Calculated properties

Br1 Ga1 S1 (P3m1) | HSE06+D3 | net magnetization: 0.00 Bohr magnetons per atom
Ga3 K1 P4 Zn1 (R3m), temperature: 300 | Boltzmann equation in the hybrid HSE06 | average lattice thermal conductivity at 300 K (HSE06): 9.3 W m⁻¹ K⁻¹ | lattice contribution to the thermal conductivity at 300 K, minimized over direction (Boltzmann equation, HSE06 hybrid functional): 1.81 W m⁻¹ K⁻¹ | max/min LTC anisotropy at 300 K (DFT-HSE06 + BTE): 7.22 | average phonon linewidth-to-frequency ratio at 300 K from the Boltzmann transport equation with HSE06: 0.92 % | relative coherence contribution to the lattice thermal conductivity at 300 K (BTE, HSE06): 1.07 %
C1 Hf2 I2 (P3̄m1) | r2SCAN, from the optical spectrum | intraband plasma frequency: 1.77 eV
Mo1 Ti3 (Fm3̄m) | r2SCAN | formation energy per atom: -0.01 eV/atom
TlPb2BiAsF5 (P3m1) | rev-vdW-DF2 | calculated band gap: 0.80 eV
(151)-oriented B5 Nb1 Sc2 surface (Cmcm) | r2SCAN | specific surface energy: 2.63 J/m2
Ca1 Nd5 P2 S4 (C2/m) | r2SCAN | formation energy per atom: -2.19 eV/atom
Ca2 Fe2 N3 (C2/m) | HSE06 | calculated min. direct gap: 1.59 eV